First-principles data

transition-state theory on ωB97M-V//r2SCAN+rVV10 predicts that the reaction O-H* + Hf(NMe2)4 → O-Hf(NMe2)3* + HNMe2 (Hf(NMe2)4 = tetrakis(dimethylamido)hafnium) at a full inhibitor layer of bis(dimethylamino)dimethylsilane (bound by SiMe2(NMe2)2 + H* → SiC4H12N* + C2H7N; 1.7 per nm²) on amorphous HfO₂ with 6.7 OH/nm² (1.19 nm² cell, gas at 10 Pa) (remark: not checked against measurements; from a constrained structure, not a true saddle; includes a rearrangement of the surface; one patch of a glass that a learned potential made; the top may be a constrained point on the way into the layer; with estimated vibrations) has an Arrhenius activation energy of the reaction from the adsorbed state at 250 °C of 0.83 eV, a log10 of the surface reaction rate constant relative to the adsorbed state, k in s⁻¹, T = 250 °C of 0.3, a base-10 logarithm of the reverse rate coefficient in s⁻¹ at 250 °C of 1.8 and a log10 of the fraction of impinging molecules that react at 250 °C of -9.8.